{"compound": "ZrWS4", "space_group": "P-6m2", "system": "-1% biaxial strain in the (0001) plane", "method": "DFT-PBEsol", "remark": "doubtful: the average over energy may be far from the value at the Fermi level itself, and can even change the other way", "density of states within about 0.2 eV of the Fermi level [states/eV per atom]": 0.174}
{"compound": "cubic MnNi7O8", "space_group": "#225", "method": "PBE+U", "formation energy [eV per atom]": -1.32}